Mg2ScAl (P4/mmm, No. 123) by PET-OMAD-S (machine-learned potential) => ΔEf -0.2 eV per atom
Sr2HgI4 (R-3m, No. 166) by rVV10 => ΔEf -1.7 eV per atom
CdHg4Se5 (I-4m2) by r2SCAN => ΔEf -0.4 eV per atom
Ba2ZnF6 (P-3m1) by WC => ΔEf -3.3 eV per atom
ScBi3Se2Te4 (Pm) by rVV10 => ΔEf -0.5 eV per atom
TiSn2O6 (P-31m, No. 162) by SevenNet-0 (machine-learned potential) => ΔEf -2.0 eV per atom
PdIn2 (I4/mcm, No. 140) by BLYP => ΔEf -0.3 eV per atom
fluorite-type PtSn2 (Fm-3m) by PBEsol => ΔEf -0.5 eV per atom
Cd6HfO8 (Fm-3m, No. 225) by PBEsol => ΔEf -1.5 eV per atom
Na2AgCuSe2 (P-6m2) by r2SCAN => ΔEf -0.7 eV per atom
CuInAl3GaO8 (R3m, No. 160) by SevenNet-0 (machine-learned potential) => ΔEf -2.2 eV per atom
Ga3AlP2Sb2 (P3m1, No. 156) by PET-OMat-S (machine-learned potential) => ΔEf -0.2 eV per atom